Simulation summary

crystal & system & method & remark & result \\
\hline
amorphous oxide of Ga and Zn in the atomic ratio 1:5 & Ga atom (bonded to 4 O; 3.60 Å from the defect) at an O vacancy with one H 2.3 Å away (charge -1; as H on metal; the missing O was bonded to 2 Ga and 1 Zn; the metals nearest to the vacant site are Ga at 1.6 Å, Ga at 1.8 Å, Zn at 2.5 Å, Zn at 2.9 Å and Zn at 3.3 Å) & r2SCAN meta-GGA & not checked against measurements; a learned potential made the glass; metals trap two of the electrons, and in HSE06 such forms are almost never as stable as charge +1; without the cell's charged background, about 0.2 eV higher per unit of positive charge; with the core hole its sign may differ & initial-state Ga 1s binding-energy shift (relative to its element's mean in the defect-free film) 0.03 eV; initial-state Ga 1s binding-energy shift (relative to the same atom without the defect) 0.00 eV \\
non-crystalline In–Ga–Zn oxide with [In]:[Ga]:[Zn] = 1:4:1 & Ga atom (bonded to 4 O; to 5 O without the defect; 2.32 Å from the defect) at an O vacancy (charge +2; the missing O was bonded to 2 Ga and 1 Zn; nearest metals Ga at 2.0 Å, Ga at 2.3 Å, Ga at 2.6 Å, Zn at 2.7 Å and In at 3.4 Å) & r2SCAN meta-GGA & not checked against measurements; a learned potential made the glass; includes a lasting rearrangement of the glass; without the cell's charged background, about 0.2 eV higher per unit of positive charge; with the core hole its sign may differ & initial-state Ga 1s binding-energy shift (relative to its element's mean in the defect-free film) 0.25 eV; initial-state Ga 1s binding-energy shift (relative to the same atom without the defect) 0.28 eV \\
amorphous oxide of Ga and Zn in the atomic ratio 5:1 & Ga atom (bonded to 4 O; 3.29 Å from the defect) at interstitial H (charge -1; as a hydroxyl; nearest metals Ga at 2.4 Å, Ga at 2.5 Å, Ga at 2.8 Å, Ga at 3.0 Å and Ga at 3.2 Å) & r2SCAN meta-GGA & not checked against measurements; a learned potential made the glass; metals trap two of the electrons; includes a lasting rearrangement of the glass; without the cell's charged background, about 0.2 eV higher per unit of positive charge; with the core hole its sign may differ & initial-state Ga 1s binding-energy shift (relative to its element's mean in the defect-free film) -0.15 eV; initial-state Ga 1s binding-energy shift (relative to the same atom without the defect) 0.00 eV \\
non-crystalline In–Ga–Zn oxide with [In]:[Ga]:[Zn] = 2:3:1 & Ga atom (neighbours O at 1.83, 1.91, 1.92 and 1.99 Å; H at 1.76 Å; nearest metal Ga at 2.93 Å; 1.76 Å from the defect) at an O vacancy holding one H (charge -1; as H on metal; the missing O was bonded to 1 In, 2 Ga and 1 Zn; nearest metals Zn at 1.6 Å, Ga at 2.0 Å, Ga at 2.1 Å, In at 2.5 Å and Ga at 2.9 Å) & r2SCAN meta-GGA & not checked against measurements; a learned potential made the glass; it may ionize in a larger cell; metals trap two of the electrons, and in HSE06 such forms are almost never as stable as charge +1; without the cell's charged background, about 0.2 eV higher per unit of positive charge; with the core hole its sign may differ & initial-state Ga 1s binding-energy shift (relative to its element's mean in the defect-free film) -0.12 eV; initial-state Ga 1s binding-energy shift (relative to the same atom without the defect) -0.23 eV \\
amorphous Ga-Zn oxide (Ga:Zn = 2:1) & Ga atom (bonded to 4 O; 3.80 Å from the defect) at an O vacancy (charge +2; the missing O was bonded to 2 Ga and 1 Zn; nearest metals Ga at 2.3 Å, Ga at 2.5 Å, Ga at 2.6 Å, Zn at 3.1 Å and Ga at 3.4 Å) & r2SCAN meta-GGA & not checked against measurements; a learned potential made the glass; without the cell's charged background, about 0.2 eV higher per unit of positive charge; with the core hole its sign may differ & initial-state Ga 1s binding-energy shift (relative to its element's mean in the defect-free film) -0.12 eV; initial-state Ga 1s binding-energy shift (relative to the same atom without the defect) 0.14 eV \\
amorphous oxide of In and Ga in the atomic ratio 3:1 & Ga atom (bonded to 4 O; 3.87 Å from the defect) at interstitial H (charge -1; as H on metal; nearest metals Ga at 1.7 Å, In at 2.0 Å, Ga at 2.6 Å, In at 3.6 Å and Ga at 3.7 Å) & r2SCAN meta-GGA & not checked against measurements; a learned potential made the glass; usually not the lowest form at this charge; without the cell's charged background, about 0.2 eV higher per unit of positive charge; with the core hole its sign may differ & initial-state Ga 1s binding-energy shift (relative to its element's mean in the defect-free film) -0.23 eV; initial-state Ga 1s binding-energy shift (relative to the same atom without the defect) -0.10 eV \\
amorphous oxide of In and Ga in the atomic ratio 1:1 & Ga atom (bonded to 4 O; 3.55 Å from the defect) at an O vacancy (charge +2; the missing O was bonded to 1 In and 2 Ga; nearest metals Ga at 2.2 Å, Ga at 2.3 Å, In at 2.5 Å, Ga at 2.8 Å and Ga at 3.6 Å) & r2SCAN meta-GGA & not checked against measurements; a learned potential made the glass; without the cell's charged background, about 0.2 eV higher per unit of positive charge; with the core hole its sign may differ & initial-state Ga 1s binding-energy shift (relative to its element's mean in the defect-free film) 0.10 eV; initial-state Ga 1s binding-energy shift (relative to the same atom without the defect) 0.08 eV \\
Ga$_{2}$O$_{3}$ in the amorphous phase & Ga atom (bonded to 4 O; 3.93 Å from the defect) at interstitial H (charge -1; as a hydroxyl; nearest metals Ga at 2.5 Å, Ga at 2.6 Å, Ga at 2.9 Å, Ga at 3.2 Å and Ga at 3.2 Å) & r2SCAN meta-GGA & not checked against measurements; a learned potential made the glass; it may ionize in a larger cell; metals trap two of the electrons; without the cell's charged background, about 0.2 eV higher per unit of positive charge; with the core hole its sign may differ & initial-state Ga 1s binding-energy shift (relative to its element's mean in the defect-free film) -0.08 eV; initial-state Ga 1s binding-energy shift (relative to the same atom without the defect) 0.05 eV \\
InGaZnO$_{4}$ in the amorphous phase & Ga atom (neighbours O at 1.91, 1.93, 2.05, 2.07 and 2.13 Å; H at 1.62 Å; nearest metal In at 2.97 Å; 1.62 Å from the defect) at an O vacancy with one H 3.5 Å away (charge -1; as H on metal; the missing O was bonded to 3 In and 1 Ga; the metals nearest to the vacant site are In at 1.6 Å, In at 1.8 Å, In at 2.2 Å, Zn at 3.5 Å and Ga at 3.6 Å) & r2SCAN meta-GGA & not checked against measurements; a learned potential made the glass; metals trap two of the electrons, and in HSE06 such forms are almost never as stable as charge +1; without the cell's charged background, about 0.2 eV higher per unit of positive charge; with the core hole its sign may differ & initial-state Ga 1s binding-energy shift (relative to its element's mean in the defect-free film) -0.18 eV; initial-state Ga 1s binding-energy shift (relative to the same atom without the defect) 0.09 eV \\
amorphous oxide of In and Ga in the atomic ratio 1:5 & Ga atom (bonded to 4 O; to 5 O without the defect; 2.53 Å from the defect) at an O vacancy (charge +2; the missing O was bonded to 3 Ga; nearest metals Ga at 1.8 Å, Ga at 2.3 Å, Ga at 2.4 Å, Ga at 2.5 Å and In at 3.5 Å) & r2SCAN meta-GGA & not checked against measurements; a learned potential made the glass; without the cell's charged background, about 0.2 eV higher per unit of positive charge; with the core hole its sign may differ & initial-state Ga 1s binding-energy shift (relative to its element's mean in the defect-free film) -0.05 eV; initial-state Ga 1s binding-energy shift (relative to the same atom without the defect) 0.20 eV \\
amorphous oxide of In and Ga in the atomic ratio 2:1 & Ga atom (neighbours O at 1.88, 1.89, 1.91, 1.92 and 2.15 Å; nearest metal Ga at 2.96 Å), defect-free, melt-quenched sample 7 & r2SCAN meta-GGA & not checked against measurements; a learned potential made the glass & initial-state Ga 1s binding-energy shift (relative to its element's mean in the defect-free film) -0.42 eV \\
amorphous oxide of In and Ga in the atomic ratio 1:2 & Ga atom (bonded to 4 O; 3.44 Å from the defect) at an O vacancy holding one H (charge -1; as H on metal; the missing O was bonded to 2 In and 1 Ga; nearest metals In at 1.6 Å, Ga at 1.8 Å, In at 2.5 Å, Ga at 3.1 Å and Ga at 3.3 Å) & r2SCAN meta-GGA & not checked against measurements; a learned potential made the glass; metals trap two of the electrons, and in HSE06 such forms are almost never as stable as charge +1; without the cell's charged background, about 0.2 eV higher per unit of positive charge; with the core hole its sign may differ & initial-state Ga 1s binding-energy shift (relative to its element's mean in the defect-free film) -0.59 eV; initial-state Ga 1s binding-energy shift (relative to the same atom without the defect) -0.14 eV \\
amorphous oxide of Ga and Zn in the atomic ratio 1:1 & Ga atom (bonded to 4 O; 3.52 Å from the defect) at an O vacancy holding two H (charge 0; as two H on metals; the missing O was bonded to 2 Ga and 1 Zn; nearest metals Ga at 1.8 Å, Zn at 2.0 Å, Zn at 3.0 Å, Zn at 3.1 Å and Ga at 3.2 Å) & r2SCAN meta-GGA & not checked against measurements; a learned potential made the glass; includes a lasting rearrangement of the glass; with the core hole its sign may differ & initial-state Ga 1s binding-energy shift (relative to its element's mean in the defect-free film) -0.26 eV; initial-state Ga 1s binding-energy shift (relative to the same atom without the defect) -0.04 eV \\
non-crystalline In–Ga–Zn oxide with [In]:[Ga]:[Zn] = 1:3:6 & Ga atom (bonded to 4 O; 1.83 Å from the defect) at an O vacancy (charge +2; the missing O was bonded to 2 Ga and 1 Zn; nearest metals Ga at 1.8 Å, Zn at 1.9 Å, Ga at 2.7 Å, In at 3.1 Å and Zn at 3.1 Å) & r2SCAN meta-GGA & not checked against measurements; a learned potential made the glass; without the cell's charged background, about 0.2 eV higher per unit of positive charge; with the core hole its sign may differ & initial-state Ga 1s binding-energy shift (relative to its element's mean in the defect-free film) 0.04 eV; initial-state Ga 1s binding-energy shift (relative to the same atom without the defect) -0.01 eV \\
non-crystalline In–Ga–Zn oxide with [In]:[Ga]:[Zn] = 1:2:1 & Ga atom (bonded to 4 O; 3.83 Å from the defect) at an O vacancy holding two H (charge +2; as one H on metal and a hydroxyl; the missing O was bonded to 2 In, 1 Ga and 1 Zn; nearest metals Zn at 2.0 Å, In at 2.2 Å, In at 2.3 Å, Ga at 2.5 Å and In at 3.4 Å) & r2SCAN meta-GGA & not checked against measurements; a learned potential made the glass; without the cell's charged background, about 0.2 eV higher per unit of positive charge; with the core hole its sign may differ & initial-state Ga 1s binding-energy shift (relative to its element's mean in the defect-free film) -0.44 eV; initial-state Ga 1s binding-energy shift (relative to the same atom without the defect) -0.24 eV \\